DFT results

| crystal | system | functional | remark | E − E_Pca2_1 [meV per formula unit] |
|---|---|---|---|---|
| t-phase HfO2 (P42/nmc) doped with 3.12% Gd (cation-site basis) and 1.56% F (anion-site basis) | fully relaxed, single Hf31GdO63F SQS | r2SCAN+rVV10 | this method missed its lab check | 77.9 |
| tetragonal P42/nmc HfO2 with Al substituting 6.25% of the cation sites and charge-compensating vacancies on 1.56% of the O sites | fully relaxed, single Hf30Al2O63 SQS | PBEsol | the same calculation in r2SCAN+rVV10 missed its lab check; the tetragonal cell is distorted, and is tetragonal only on average | 20.1 |
| vacancy-compensated Zn-doped Hf0.5Zr0.5O2 in the antipolar Pbca structure, 6.25% Zn on cation sites, 3.12% V_O on O sites | fully relaxed, single Hf15Zr15Zn2O62 SQS | LDA | not checked against measurements | -9.4 |
| tetragonal (P42/nmc) ZrO2 with Al on 12.5% of the cation sites, Ge on 6.25% of the cation sites and compensating vacancies on 3.12% of the O sites | stress-free, one quasi-random Zr26Al4Ge2O62 cell | PBEsol | the same calculation in r2SCAN+rVV10 missed its lab check; the polar phase is strongly distorted; the tetragonal cell is distorted, and is tetragonal only on average | -103.2 |
| t-phase ZrO2 (P42/nmc) doped with 12.5% Nb (cation-site basis) and 6.25% N (anion-site basis) | fully relaxed, single Zr28Nb4O60N4 SQS | r2SCAN | the same calculation in r2SCAN+rVV10 missed its lab check | 22.1 |
| Mn-doped monoclinic HfO2 (P21/c) with Mn on 6.25% of cation sites and charge-compensating vacancies on 3.12% of O sites | fully relaxed, single Hf30Mn2O62 SQS | r2SCAN+rVV10 | not checked against measurements | -41.0 |
| Nd-doped monoclinic ZrO2 (P21/c) with Nd on 12.5% of cation sites and charge-compensating vacancies on 3.12% of O sites | fully relaxed, single Zr28Nd4O62 SQS | PBEsol | not checked against measurements; the polar phase is strongly distorted | -11.7 |
| antipolar orthorhombic (Pbca) ZrO2 with Y on 12.5% of the cation sites and compensating vacancies on 3.12% of the O sites, with the dopants filling adjacent cation planes in turn, normal to the polar phase's c axis | fully relaxed Zr28Y4O62 supercell | r2SCAN+rVV10 | not checked against measurements; the polar phase is strongly distorted | -2.8 |
| Pbcn-phase Hf0.5Zr0.5O2 with Lu and Ta substituting 3.12% and 3.12% of the cations, respectively | fully relaxed, single Hf15Zr15LuTaO64 SQS | r2SCAN+rVV10 | not checked against measurements | 82.2 |
| monoclinic HfO2, space group P21/c, with La on 6.25% and Ta on 6.25% of cation sites | fully relaxed, single Hf28La2Ta2O64 SQS | HSE06 on r2SCAN+rVV10 geometries | not checked against measurements | -49.3 |
| antipolar orthorhombic (Pbca) HfO2 with Y on 6.25% of the cation sites, Ce on 3.12% of the cation sites and compensating vacancies on 1.56% of the O sites | stress-free, one quasi-random Hf29Y2CeO63 cell | r2SCAN+rVV10 | not checked against measurements | -10.7 |
| tetragonal P42/nmc ZrO2 with Mn substituting 3.12% of the cation sites and charge-compensating vacancies on 1.56% of the O sites | fully relaxed, single Zr31MnO63 SQS | r2SCAN+rVV10 | this method missed its lab check | 17.4 |
| Ga/Nb co-doped tetragonal ZrO2 (P42/nmc) with 6.25% Ga and 6.25% Nb on the cation sites | fully relaxed, single Zr28Ga2Nb2O64 SQS | r2SCAN+rVV10 | this method missed its lab check | -0.6 |
| Ta/N co-doped Hf0.5Zr0.5O2 (antipolar o-phase, Pbca, 3.12% Ta on cation sites, 1.56% N on anion sites) | fully relaxed, single Zr16Hf15TaO63N SQS | r2SCAN | not checked against measurements | -10.9 |
| centrosymmetric orthorhombic (Pbcn) Hf0.5Zr0.5O2 with Ti dopants on 6.25% of the metal sites | fully relaxed, single Hf15Zr15Ti2O64 SQS | r2SCAN | not checked against measurements | 25.0 |
| tetragonal P42/nmc Hf0.5Zr0.5O2 with Pb substituting 6.25% of the cation sites and charge-compensating vacancies on 3.12% of the O sites | fully relaxed, single Hf15Zr15Pb2O62 SQS | r2SCAN | the same calculation in r2SCAN+rVV10 missed its lab check; the tetragonal cell is distorted, and is tetragonal only on average | 10.6 |
| vacancy-compensated Be-doped ZrO2 in the antipolar Pbca structure, 9.38% Be on cation sites, 4.69% V_O on O sites | fully relaxed, single Zr29Be3O61 SQS | LDA | not checked against measurements; a more distorted form of the stress-free polar phase is lower | -20.3 |
| tetragonal P42/nmc phase of Hf0.5Zr0.5O2 with Gd (3.12% of cation sites) and Ga (3.12% of cation sites), charge-balanced by vacancies on 1.56% of the O sublattice | fully relaxed, single Hf15Zr15GdGaO63 SQS | HSE06 on r2SCAN+rVV10 geometries | the same calculation in r2SCAN+rVV10 missed its lab check | 13.7 |
| monoclinic (P21/c) Hf0.5Zr0.5O2 where Y and Sc occupy 3.12% and 3.12% of the cation sites and compensating vacancies occupy 1.56% of the O sites | fully relaxed, single Hf15Zr15YScO63 SQS | LDA | not checked against measurements | -38.3 |
| non-polar Pbcn phase of Hf0.5Zr0.5O2 with 6.25% of the cations replaced by Sb and 1.56% of the O sites vacant for charge compensation | fully relaxed, single Hf15Zr15Sb2O63 SQS | r2SCAN+rVV10 | not checked against measurements | 91.2 |
| Nd-doped monoclinic Hf0.5Zr0.5O2 (P21/c) with Nd on 12.5% of cation sites and charge-compensating vacancies on 3.12% of O sites | fully relaxed, single Hf14Zr14Nd4O62 SQS | r2SCAN+rVV10 | not checked against measurements | -7.4 |
| antipolar orthorhombic (Pbca) HfO2 with Nb on 3.12% of the cation sites and N on 1.56% of the anion sites | stress-free, one quasi-random Hf31NbO63N cell | PBEsol | not checked against measurements | -14.5 |
| monoclinic Hf0.5Zr0.5O2, space group P21/c, with Lu on 6.25% and Ta on 6.25% of cation sites | fully relaxed, single Hf14Zr14Lu2Ta2O64 SQS | HSE06 on r2SCAN+rVV10 geometries | not checked against measurements | -61.5 |
| vacancy-compensated Fe-doped ZrO2 in the antipolar Pbca structure, 12.5% Fe on cation sites, 3.12% V_O on O sites | fully relaxed, single Zr28Fe4O62 SQS | PBEsol | not checked against measurements | 10.1 |
| In/Ta co-doped tetragonal ZrO2 (P42/nmc) with 6.25% In and 6.25% Ta on the cation sites | fully relaxed, single Zr28In2Ta2O64 SQS | r2SCAN+rVV10 | this method missed its lab check | 32.4 |
| monoclinic (P21/c) HfO2 with Ba on 9.38% of the cation sites and compensating vacancies on 4.69% of the O sites | stress-free, one quasi-random Hf29Ba3O61 cell | r2SCAN+rVV10 | not checked against measurements; a more distorted form of the stress-free polar phase is lower | -46.1 |
| monoclinic (P21/c) HfO2 with Zr on 75% of the cation sites | stress-free, one quasi-random Zr24Hf8O64 cell | LDA | not checked against measurements | -41.7 |
| monoclinic (P21/c) Hf0.5Zr0.5O2 where Y and Ge occupy 6.25% and 3.12% of the cation sites and compensating vacancies occupy 1.56% of the O sites | fully relaxed, single Zr15Hf14Y2GeO63 SQS | HSE06 on r2SCAN+rVV10 geometries | not checked against measurements | -54.6 |
| antipolar orthorhombic (Pbca) HfO2 with Ce on 12.5% of the cation sites, with the dopants filling adjacent cation planes in turn, normal to the polar phase's a axis | stress-free, Hf28Ce4O64 cell | r2SCAN+rVV10 | not checked against measurements | -14.3 |
| tetragonal P42/nmc ZrO2 with Sr substituting 6.25% of the cation sites and charge-compensating vacancies on 3.12% of the O sites | fully relaxed, single Zr30Sr2O62 SQS | LDA | the same calculation in r2SCAN+rVV10 missed its lab check | -34.1 |
| vacancy-compensated Dy-doped ZrO2 in the antipolar Pbca structure, 6.25% Dy on cation sites, 1.56% V_O on O sites | fully relaxed, single Zr30Dy2O63 SQS | HSE06 on r2SCAN+rVV10 geometries | not checked against measurements | -2.6 |
| Sc:ZrO2, monoclinic P21/c, with Sc on 6.25% of cation sites, compensating V_O on 1.56% and uncompensated V_O on 1.56% of O sites | fully relaxed, single Zr30Sc2O62 SQS | LDA | not checked against measurements | -32.2 |